Formula	System	Functional	Remark	Atoms-in-molecules (AIM) charge on S in the ground state [e]	net Bader charge of the core-ionized sulfur atom, core-hole charge included [e]	Adsorbate's uptake of Bader electrons in response to core ionisation (overstates the charge transfer)
distorted form of the adsorbate-free c-TaN(100) surface	S atom (bonded to Ta of the surface) of reacted SF4 (split into S (on Ta) and 4 × F (on Ta)), 0.65 nm⁻² coverage	r2SCAN on r2SCAN+rVV10 geometries	the thin slab distorts; the surface is metastable, as it has a lower form; other products may be lower	-0.66	-0.45	0.83
bare monoclinic HfO2(-111)	S atom (bonded to 2 C, and to Hf of the surface) of intact adsorbed thiophene, coverage 0.76 per nm²	r2SCAN on r2SCAN+rVV10 geometries	-	0.15	-0.02	0.16